Calculations on Pa2Ba2O7 (R-3m, No. 166) with r2SCAN meta-GGA yield a calculated band-gap energy of 2.58 eV.

With G0W0 with spin-orbit coupling, we obtain for barium hydride (BaH2) (P4/nmm, No. 129) a calculated band-gap energy of 4.55 eV.

Calculations on vanadium(III) oxyfluoride (VOF) (P21/c, No. 14) with r²SCAN+rVV10 yield a calculated band-gap energy of 1.69 eV.

Calculations on double perovskite Ba2YBiO6 (Fm-3m) with DD-r²SCANH with spin-orbit coupling yield a calculated band-gap energy of 4.94 eV.

With r2SCAN meta-GGA, we obtain for IrRuO4 (Cmmm, No. 65) a calculated band-gap energy of 0.00 eV.

Calculations on CuNi3Mg6 (R32, No. 155) with r2SCAN meta-GGA yield a calculated band-gap energy of 0.00 eV.

Calculations on VMgO3 (P-1, No. 2) (nonmagnetic calculation) with DFT (PBE) yield a calculated band-gap energy of 0.36 eV.

With HSE06 hybrid DFT, we obtain for AuRbSeO4 (P21/m, No. 11) a calculated band-gap energy of 2.18 eV.